First-principles data

1. Hf3SiN, thin (110)-oriented layer, about 10 Å thick (on the ordered crystal's own axes): DFT-PBEsol E_vac − EF 3.7 eV
2. Cr3GeC (No. 63), neutral carbon on the germanium site, 30-atom cell, from the pure elements: DFT-r2SCAN (remark: doubtful) E_f 1.9 eV
3. Sr3In4Ge2 (No. 12): DFT-PBEsol θD from elastic constants 232.0 K
4. Cs2PdH6 (Fm-3m): SCAN+rVV10 V/N 20 Å³ per atom
5. InGa6P2N2Sb3 (No. 8): DFT-r2SCAN V/N 21 Å³ per atom
6. Zr3CoNiSi3 (No. 38), iron substituting for nickel, 1 in 6: DFT-r2SCAN unit-cell parameter a 12.92 Å, cell length b 3.836 Å, cell parameter along the c axis 10.01 Å, ⟨d⟩ from the doped site to its 4 NNs 2.318 Å, ΔV_atom/V_atom 0.026 %
7. YPt2Cu (100) surface (No. 139), 8.2 Å film: DFT-PBEsol E_vac − EF 3.8 eV
8. La5Pd2Al (No. 69), tin substituting for aluminum, 1 in 4: DFT-PBEsol average DOS within approximately ±0.4 eV of the Fermi level 1.202 states/eV per atom
9. BZrN2Cl (100) surface (No. 119), 3.9 Å film: DFT-PBEsol surface energy γ 0.4 J/m2
10. Ba2TiMoO6 (No. 139), neutral interstitial boron, 30-atom cell, from the pure elements: SCAN+rVV10 (remark: doubtful: it includes the strain energy of another functional's geometry) E_f 6.7 eV
11. LaMnFeSi2 (No. 119), neutral silicon on the manganese site, 25-atom cell, from the pure elements: DFT-r2SCAN (remark: doubtful: the cell may not be fully relaxed) E_f 0.5 eV
12. Rh4SiP (R-3m), C substituting for P, 1 in 4: DFT (LDA) (remark: doubtful: it includes the strain energy of another functional's geometry) substitution energy 4.1 eV
13. ScInSnF6 (No. 143): DFT-HSE06 theoretical band gap 4.3 eV
14. yttrium pentaphosphide (No. 11): DFT-PBEsol (remark: doubtful: the gap is so narrow that the bands may be crossed or inverted) theoretical direct band gap 0.704 eV
15. LaYRuCu (110) surface (No. 216), 12.2 Å film: r²SCAN+SOC E_vac − EF 3.0 eV
16. RhNi3 (111) surface (No. 221), 6.2 Å film: DFT-PBEsol total magnetic moment per atom 0.8 μ_B/atom
17. Fr3Cu3Sb2 (No. 166): DFT-HSE06 crystal density 6.106 g cm⁻³, average nearest-neighbor distance 3.087 Å, unit-cell parameter a 6.808 Å, cell parameter along the c axis 22.42 Å, average nearest-neighbor distance around Cu (CN = 2) 2.525 Å
18. Pb6S2Se3Te (No. 164), neutral sulfur self-interstitial, 36-atom cell, from the pure elements: DFT-r2SCAN E_f 1.4 eV
19. BaCaZnP2 (100) surface (No. 36), 6.3 Å film: DFT-r2SCAN CBM depth below vacuum 2.6 eV
20. ordered GaP0.625As0.375 (No. 160), neutral phosphorus vacancy (site 5 of 5), 48-atom cell, from the pure elements: BEEF-vdW (remark: doubtful: it includes the strain energy of another functional's geometry) E_f 3.0 eV
21. ordered Zr0.75Ti0.25N (No. 2), carbon substituting for nitrogen (next to 1 Ti and 5 Zr), 1 in 16: DFT-r2SCAN unit-cell parameter a 3.198 Å, cell length b 5.526 Å, cell parameter along the c axis 5.538 Å, ⟨d⟩ from the doped site to its 6 NNs 2.243 Å, ΔV_atom/V_atom 0.530 %
22. SrZn2As2, thin (100)-oriented layer, about 8 Å thick (on the ordered crystal's own axes), with Bi for the outermost As: DFT (LDA) average DOS within approximately ±0.2 eV of the Fermi level 0.353 states/eV per atom
23. SnSi2Ge3 (No. 115), carbon substituting for germanium (site 2 of 4), 1 in 12: r²SCAN+SOC substitution energy 1.9 eV
24. Cs2SnPbSe6 (P1): SCAN (remark: doubtful: it includes the strain energy of another functional's geometry) enthalpy of mixing ΔH_mix from the P-1 end members CsSnSe3 and CsPbSe3 24.58 meV atom⁻¹